formula; space group; system; functional; remark; result
perfect crystal of hcp Ru; -; pulled normal to (30-31) at 0 K with the lateral lattice held and no shear, in its smallest cell, which allows no slip; r²SCAN; not checked against measurements; ideal tensile strength (the highest normal stress) 49.3 GPa
InP; F-43m, no. 216; ordered alloy with Si substituting for 1 of 8 P atoms, neutral In8P7Si cell of symmetry F-43m, in tension along [111], other stresses relaxed; r²SCAN; "not checked against measurements; earlier instabilities weren't tested"; "ideal tensile strength (first peak of the true stress) 12.2 GPa; engineering tensile strain at the peak stress 17.5 %; change in the ideal tensile strength from the pure host's -3.3 %"
Ti2N; P4_2/mnm, no. 136; anti-rutile-type structure, in tension along [100], other stresses relaxed; r²SCAN; this method missed its lab check; "ideal tensile strength (first peak of the true stress) 30.1 GPa; ratio of the ideal strength to the Young's modulus 0.210"
Pb_Al at the fcc Al Σ9 (221)[1-10] symmetric tilt grain boundary; -; one Pb atom per 0.48 nm² of boundary, pulled along its normal at 0 K with the lateral lattice held, 80-site bicrystal 5.6 Å across at its narrowest with boundaries 14 Å apart; RPBE; "not checked against measurements; a rearranged structure's, as its atoms slid first; usually a few % past an instability"; ideal tensile strength (the highest normal stress) 6.1 GPa
ZrO2; Pca2_1, no. 29; polar orthorhombic structure, axes b < c < a, in tension along [100], other stresses relaxed; HSE06 on r2SCAN geometries; "the same calculation in r2SCAN missed its lab check; the functionals may not fail in the same way"; ideal tensile strength (estimated at r2SCAN's peak strain) 8.58 GPa
ZnS; F-43m, no. 216; in tension along [110], other stresses relaxed; HSE06 on r2SCAN geometries; the same calculation in r2SCAN missed its lab check; ideal tensile strength (estimated at r2SCAN's peak strain) 12.1 GPa
HfB2; P6/mmm, no. 191; AlB2-type structure, in tension along [10-10], other stresses relaxed; GGA-PBEsol; the same calculation in r2SCAN missed its lab check; ideal tensile strength (first peak of the true stress) 38.0 GPa
V; Im-3m; in tension along [100], other stresses relaxed; GGA-PBEsol; "the same calculation in r2SCAN missed its lab check; in r2SCAN an instability sets in before the peak"; ideal tensile strength (first peak of the true stress) 19.8 GPa
CeO2; Fm-3m, no. 225; fluorite-type structure, in tension along [100], other stresses relaxed; HSE06 on r2SCAN geometries; "the same calculation in r2SCAN missed its lab check; in r2SCAN an instability sets in before the peak"; ideal tensile strength (estimated at r2SCAN's peak strain) 88.8 GPa
ZnO; P6_3mc, no. 186; wurtzite structure, under a constant hydrostatic pressure of 8 GPa, in tension along [0001], other stresses relaxed, stress and strain counted from the hydrostatic state; GGA-PBEsol; not checked against measurements; "ideal tensile strength (first peak of the true stress) 41.5 GPa; engineering tensile strain at the peak stress 22.5 %"
Pt; Fm-3m, no. 225; in tension along [100], other stresses relaxed; r²SCAN; "this method missed its lab check; a lower, probably false magnetic state was set aside; sensitive to the electronic smearing; in r2SCAN an instability sets in before the peak"; "ideal tensile strength (first peak of the true stress) 28.5 GPa; ratio of the ideal strength to the Young's modulus 0.234"
Co; Fm-3m, no. 225; in tension along [111], other stresses relaxed; RPBE; "the same calculation in PBEsol missed its lab check; the functionals may not fail in the same way; in PBEsol an instability sets in before the peak"; ideal tensile strength (first peak of the true stress) 32.6 GPa
W; Im-3m; ordered alloy with Li on 1 of 16 W sites, neutral W15Li cell of symmetry Pm-3m, in tension along [100], other stresses relaxed; r²SCAN; "not checked against measurements; earlier instabilities weren't tested"; "ideal tensile strength (first peak of the true stress) 28.2 GPa; engineering tensile strain at the peak stress 15 %; change in the ideal tensile strength from the pure host's -12.8 %"
Sn_Au at the fcc Au Σ9 (221)[1-10] symmetric tilt grain boundary; -; one Sn atom per 0.51 nm² of boundary, pulled along its normal at 0 K with the lateral lattice held, 76-site bicrystal 5.8 Å across at its narrowest with boundaries 13 Å apart; GGA-PBEsol; "not checked against measurements; usually a few % past an instability"; ideal tensile strength (the highest normal stress) 10.2 GPa
Y2O3; Ia-3, no. 206; bixbyite-type structure, in tension along [100], other stresses relaxed; RPBE; "the same calculation in r2SCAN missed its lab check; in r2SCAN an instability sets in before the peak; the crystal gives way abruptly"; ideal tensile strength (first peak of the true stress) 33.6 GPa
Sb_Cu at the fcc Cu Σ9 (221)[1-10] symmetric tilt grain boundary; -; one Sb atom per 0.39 nm² of boundary, pulled along its normal at 0 K with the lateral lattice held, 80-site bicrystal 5.1 Å across at its narrowest with boundaries 12 Å apart; RPBE; "not checked against measurements; usually a few % past an instability"; ideal tensile strength (the highest normal stress) 10.1 GPa